{"compound": "MoH2* → MoH* + H* on the Si-terminated Mo3Si(110) surface", "method": "r²SCAN+rVV10//rev-vdW-DF2", "remark": "this method puts whole depositions too far uphill", "reaction energy (each species adsorbed separately) [eV]": 0.16}